DFT results

compound & symmetry & system & method & hole effective mass (harmonic mean over directions) [m0] \\
\hline
rhombohedral Pb2ZrSnO6 & R3m, no. 160 & at 5 GPa & DFT (LDA) & 0.713 \\
Sr2BiTaO6 & I4/m & - & DFT (LDA) & 0.449 \\